DFT results

According to DFT-PBEsol, CaAgGa3 in Fmm2 has an electronic DOS in a window of about ±0.4 eV centered on the Fermi energy of 0.338 states/eV per atom.
At the HISS level, Mg substituting for Pd in TaPd in P4/nmm (1 in 16) shows an electronic DOS in a window of about ±0.4 eV centered on the Fermi energy of 0.399 states/eV per atom.
At the HISS level, a neutral oxygen vacancy (V_O) (5-fold site) in LaBiRu2O6 in R3 (30-atom cell) (remark: doubtful: the average over energy may be far from the value at the Fermi level itself, and can even change the other way) shows an electronic DOS in a window of about ±0.4 eV centered on the Fermi energy of 0.262 states/eV per atom.
According to WC, the neutral zinc self-interstitial (Zn_i) in Ca3Zn in Cmcm (24-atom cell) has an electronic DOS in a window of about ±0.4 eV centered on the Fermi energy of 0.969 states/eV per atom.